Hf2SSe2Te, sheet
functional: DFT-PBE
remark: doubtful
IP: 5.1 eV

InTe, 2D sheet
functional: HSE06@PBE
IP: 5.8 eV

GaS, sheet
functional: r²SCAN+D3(BJ)
IP: 6.5 eV

SnSSe, sheet
functional: DFT-PBEsol
remark: doubtful
IP: 6.0 eV